Computed values

With PET-OMAD-S (machine-learned potential), we obtain for NbV₂Si₆ (001) (C222) (thickness t = 12.9 Å) a surface energy of 2.19 J/m².
Calculations on B2 HfRu (110) (Pm3̄m) (thickness t = 6.9 Å) with GGA-PBE yield a surface energy of 2.34 J/m².
Calculations on the (110) surface plane of metacinnabar (HgS) (thickness t = 6.3 Å) with Stillinger-Weber (force field) yield a surface energy of 0.66 J/m².
With r²SCAN, we obtain for cubic NiP₂ (001) (thickness t = 5.4 Å) (remark: doubtful: it includes the strain energy of another functional's geometry) a surface energy of 1.06 J/m².
With revPBE, we obtain for Li₃Ga₂ (0001) (R3̄m) (thickness t = 18.4 Å) a surface energy of 1.58 J/m².
With MACE-MPA-0 (machine-learned potential), we obtain for ScNb (112̄0) (P6̄m2) (thickness t = 7.7 Å) a surface energy of 1.33 J/m².
Calculations on WMo₂Ge₄Si₂ (001) (C2/m) (thickness t = 18.7 Å) with SevenNet-l3i5 (machine-learned potential) yield a surface energy of 1.23 J/m².
Calculations on RhCo (101̄0) (P6₃/mmc) (thickness t = 6.8 Å) with MACE-MPA-0 (machine-learned potential) yield a surface energy of 1.95 J/m².
Calculations on PdNiGe (100) (Pmn2₁) (thickness t = 7.8 Å) with GGA-PBE (remark: doubtful: it includes the strain energy of another functional's geometry) yield a surface energy of 1.10 J/m².
Calculations on the (110) surface of zinc-blende GaSb (F-43m) (10.8 Å film) with PBEsol+D3(BJ) (remark: doubtful: it includes the strain energy of another functional's geometry) yield a surface energy of 0.83 J/m².
Calculations on HfWCN (112̄0) (P3m1) (thickness t = 7.4 Å) with PET-OMAD-S (machine-learned potential) yield a surface energy of 2.90 J/m².
With GGA-PBE, we obtain for the (11-20) surface of Al4C2Si (R-3m) (5.3 Å film) a surface energy of 1.22 J/m².